DFT results

Calculations on an O atom (bonded to 3 Ga; 3.57 Å from the defect) at an O vacancy holding one H (charge +1; as H on metal; the missing O was bonded to 2 In and 2 Ga; nearest metals Ga at 1.9 Å, Ga at 2.4 Å, In at 2.4 Å, In at 2.8 Å and In at 3.4 Å) in amorphous phase of In-Ga-Zn-O with 2:3:1 cation stoichiometry with LAK on r²SCAN geometries (remark: such values missed their lab check; a learned potential made the glass) yield a ¹⁷O quadrupole coupling constant (C_Q) of 4.24 MHz.
Calculations on an O atom (bonded to 4 Zn; 2.60 Å from the defect) at an O vacancy holding two H (charge 0; as two H on metals; the missing O was bonded to 2 In and 2 Zn; nearest metals Zn at 2.1 Å, In at 2.3 Å, In at 2.5 Å, In at 3.0 Å and Zn at 3.3 Å) in amorphous In-Zn oxide (In:Zn = 2:1) with r2SCAN (remark: such values missed their lab check; a learned potential made the glass; includes a lasting rearrangement of the glass) yield a ¹⁷O quadrupole coupling constant (C_Q) of 2.34 MHz and an EFG asymmetry parameter η of 0.74.